Calculated properties

formula, case, method, remark, result
amorphous In-Ga-Zn-O (In:Ga:Zn = 3:1:1), nearest metal to an H on metal at an O vacancy holding one H (charge -1; with two electrons trapped on metals), LAK ΔSCF on r²SCAN geometries, not checked against measurements; a learned potential made the glass; most sites may ionize in a larger cell; some sites aren't minima in HSE06; some sites include a lasting rearrangement of the glass; most sites are probably less stable than at charge +1, 1σ scatter in ΔEB(Zn 2p) over 14 sites where the atom is Zn 0.30 eV
Ga-Zn-O in the amorphous phase (Ga:Zn at. ratio 1:1), nearest metal to an H on metal at interstitial H (charge -1), r²SCAN ΔSCF, not checked against measurements; a learned potential made the glass; some sites aren't minima in HSE06; some sites include a lasting rearrangement of the glass; most sites probably have a lower form, 1σ scatter in ΔEB(Zn 2p) over 25 sites where the atom is Zn 0.30 eV